DD-PBE0 on HSE06 geometries predicts that a complex of C replacing O and Sr replacing Zr in monoclinic zirconium dioxide (charge -1, spin 1/2, on the O site with 3 Zr at a mean 2.09 Å, about C1 symmetry, nucleus: O with 3 Zr at 2.04 to 2.16 Å, 2.73 Å from the atom with the most spin) has a ¹⁷O A$_{iso}$ of -8.54 MHz, a ¹⁷O dipolar hyperfine coupling T (A∥ = a$_{iso}$ + 2T) of -3.99 MHz and a spin-up minus spin-down electron count in the atom's Voronoi cell of 0.032 electrons.
DFT (PBEsol) gives the band of the symmetric Hf-O stretch of OH bonded to two Hf (one mode per cell) at the reacting site after the step O-H* + MoOCl4 → O-MoOCl3* + HCl on hydroxylated m-HfO$_{2}$($\bar{1}$11) with 2.3 terminal and 2.3 bridging OH groups per nm² (1.3 nm² cell) (remark: not checked against measurements; other bonds also changed, which the equation doesn't show; the product may have lower forms; less sure, as it couples to atoms that were held) an I$_{IR}$ per cell (E ⊥ surface) of 2.3 km/mol.
PBEsol on r2SCAN geometries gives the recoil ejection of Cu from the surface of Cu(100), with half a layer of Cl in fourfold hollows (c(2×2)) (kick along the outward normal to the Cu atom, which has 8 Cu-Cu and 2 Cu-Cl bonds to the surface and lies 1.66 Å below the highest atom, 1.01 nm² cell at 0 K) (remark: the same calculation in r2SCAN missed its lab check on differences between elements' cohesive energies) a rigid dissociation energy for loss of neutral Cu (no atoms relaxed) of 4.43 eV.
ωB97X-D3(BJ) gives the product complex of the gas-phase protolysis MoF$_{6}$ + CH$_{3}$C(O)OH → Mo(CH$_{3}$C(O)O)F$_{5}$ + HF (singlet) an entropy change from the isolated reactants at 298 K and 1 bar of -152.5 J/(mol K) and a sum of Hirshfeld atomic charges Σq over the fragment from reactant 1 of -0.09 e.